{"formula": "NH2/NH-bearing β-Si3N4(0001) (6.0 and 6.0 per nm² respectively) after 6.0 exchanges per nm² of NH2 for Cl", "case": "one impact of a neutral 25 eV Ar atom, incidence along the surface normal, impact parameter 0.08 Å with respect to H at height 0.7 Å and 0.49 Å with respect to N at depth 0.1 Å, surface temperature 0 K, depth counted downward from the top host atom", "xc": "r2SCAN molecular dynamics", "remark": "one trajectory, not a mean", "net potential-energy increase ΔE_p after 1.2 fs [eV]": -0.02, "net potential-energy increase ΔE_p after 7.1 fs [eV]": 0.04, "net potential-energy increase ΔE_p after 13 fs [eV]": 0.44, "net potential-energy increase ΔE_p after 19 fs [eV]": 1.68, "net potential-energy increase ΔE_p after 25.1 fs [eV]": 4.73, "net potential-energy increase ΔE_p after 32.7 fs [eV]": 10.18}